crystal & case & functional & remark & result \\
\hline
gas-phase proton-transfer reaction Pt(CH$_3$)(NH$_2$)(CO)$_2$ + NH$_3$ → Pt(NH$_2$)$_2$(CO)$_2$ + CH$_4$ & - & r²SCAN-D4//ωB97X-D3(BJ) & the same calculation in ωB97M-V missed its lab check on transition metals' reaction enthalpies & reaction enthalpy at 298 K -5.1 kJ/mol \\
the gas-phase ligand exchange Ti(N(CH3)2)2Cl2 + Si2H6 → TiH(N(CH3)2)2Cl + SiH3SiH2Cl & - & PBE0-D3(BJ)//ωB97X-D3(BJ) & not checked against measurements & reaction enthalpy at 298 K 109.2 kJ/mol \\
gas-phase activation of H$_2$O by Cu(acac) to give the oxidative addition product CuH(acac)(OH) & acac: acetylacetonate & CCSD(T)//ωB97X-D3(BJ) & the same calculation in ωB97M-V missed its lab check on transition metals' reaction enthalpies; a species has a lower, rearranged form & reaction enthalpy at 298 K 69.1 kJ/mol \\
the gas-phase ligand exchange Sn(C2H5)(CH3)3 + Zn(C2H5)2 → Sn(C2H5)2(CH3)2 + Zn(C2H5)(CH3) & - & PW6B95-D3(BJ)//ωB97X-D3(BJ) & not checked against measurements & reaction enthalpy at 298 K -8.5 kJ/mol \\
vapor-phase ligand metathesis of CuI with SiCl$_4$ giving CuCl and SiCl$_3$I & - & CCSD(T)//ωB97X-D3(BJ) & not checked against measurements & reaction enthalpy at 298 K 60.7 kJ/mol \\
abstraction SiBr$_4$(g) + GeH$_3$(g) → SiBr$_3$(g) + GeH$_3$Br(g) & - & PW6B95-D3(BJ)//ωB97X-D3(BJ) & - & reaction enthalpy at 298 K 10.5 kJ/mol \\
the gas-phase insertion MoH2(EtCp)2 + SiF2 → MoH(SiHF2)(EtCp)2 & - & PW6B95-D3(BJ)//ωB97X-D3(BJ) & the same calculation in ωB97M-V missed its lab check on transition metals' reaction enthalpies & reaction enthalpy at 298 K -209.9 kJ/mol \\
bimolecular oxidative-addition reaction between NiCl$_2$(g) and CH$_3$CH$_2$I(g) producing Ni(C$_2$H$_5$)Cl$_2$I(g) & - & ωB97M-V//ωB97X-D3(BJ) & this method missed its lab check on transition metals' reaction enthalpies; spin-contaminated; a ground state's spin is unsure; a species has a lower, rearranged form & reaction enthalpy at 298 K 92.0 kJ/mol; Gibbs energy of reaction at 100 °C and 1 bar 141.4 kJ/mol; Gibbs energy of reaction at 200 °C and 1 bar 154.9 kJ/mol; Gibbs energy of reaction at 300 °C and 1 bar 168.2 kJ/mol; Gibbs energy of reaction at 400 °C and 1 bar 181.4 kJ/mol \\
gas-phase ligand exchange In(CH3)3 + Si(CH3)3(N(CH3)2) → In(N(CH3)2)(CH3)2 + Si(CH3)4 & - & CCSD(T)//ωB97X-D3(BJ) & not checked against measurements & reaction enthalpy at 298 K 6.2 kJ/mol \\
gas-phase silylation MnCp2 + SiH4 → Mn(SiH3)Cp + CpH & - & ωB97M-V//ωB97X-D3(BJ) & not checked against measurements; a ground state's spin is unsure & reaction enthalpy at 298 K 101.4 kJ/mol; Gibbs energy of reaction at 100 °C and 1 bar 88.2 kJ/mol; Gibbs energy of reaction at 200 °C and 1 bar 84.3 kJ/mol; Gibbs energy of reaction at 300 °C and 1 bar 80.5 kJ/mol; Gibbs energy of reaction at 400 °C and 1 bar 76.7 kJ/mol \\
the gas-phase protolysis Ti(CH3)2Cp2 + HCl → Ti(CH3)Cp2Cl + CH4 & - & PW6B95-D3(BJ)//ωB97X-D3(BJ) & the same calculation in ωB97M-V missed its lab check on transition metals' reaction enthalpies & reaction enthalpy at 298 K -193.6 kJ/mol \\
vapor-phase ligand metathesis of TaH(CH$_3$O)$_4$ with SiH$_4$ giving TaH$_2$(CH$_3$O)$_3$ and SiH$_3$OCH$_3$ & - & PW6B95-D3(BJ)//ωB97X-D3(BJ) & not checked against measurements & reaction enthalpy at 298 K 66.6 kJ/mol \\
abstraction RhH(CO)$_4$(g) + NH$_2$(g) → Rh(CO)$_4$(g) + NH$_3$(g) & - & ωB97M-V//ωB97X-D3(BJ) & this method missed its lab check on transition metals' reaction enthalpies & reaction enthalpy at 298 K -159.0 kJ/mol; Gibbs energy of reaction at 100 °C and 1 bar -160.2 kJ/mol; Gibbs energy of reaction at 200 °C and 1 bar -160.3 kJ/mol; Gibbs energy of reaction at 300 °C and 1 bar -160.2 kJ/mol; Gibbs energy of reaction at 400 °C and 1 bar -159.9 kJ/mol \\
the gas-phase ligand exchange TiHCl3 + SiH4 → TiH2Cl2 + SiH3Cl & - & CCSD(T)//ωB97X-D3(BJ) & not checked against measurements & reaction enthalpy at 298 K 117.4 kJ/mol \\
vapor-phase ligand metathesis of HfF$_4$ with GeH$_4$ giving HfHF$_3$ and GeH$_3$F & - & PW6B95-D3(BJ)//ωB97X-D3(BJ) & not checked against measurements & reaction enthalpy at 298 K 159.4 kJ/mol \\
formation of Hf(SiF$_3$)F$_3$ from HfF$_4$ and SiF$_2$ via gas-phase insertion & - & ωB97M-V//ωB97X-D3(BJ) & this method missed its lab check on transition metals' reaction enthalpies; a species has a lower isomer & reaction enthalpy at 298 K -45.2 kJ/mol; Gibbs energy of reaction at 100 °C and 1 bar 12.2 kJ/mol; Gibbs energy of reaction at 200 °C and 1 bar 28.6 kJ/mol; Gibbs energy of reaction at 300 °C and 1 bar 45.1 kJ/mol; Gibbs energy of reaction at 400 °C and 1 bar 61.6 kJ/mol \\